Ni$_{3}$PtPd$_{3}$Al intermetallic [C2/c] / SevenNet-l3i5 (machine-learned potential) / energy of mixing from Pt4Pd3Al and Ni4Pd3Al in the I4/mmm structure: 8.112 meV/atom
Ni$_{3}$Pt$_{5}$Pd$_{6}$Al$_{2}$ intermetallic [C2] / HSEsol (remark: doubtful: it includes the strain energy of another functional's geometry) / energy of mixing from Pt4Pd3Al and Ni4Pd3Al in the I4/mmm structure: -74.21 meV/atom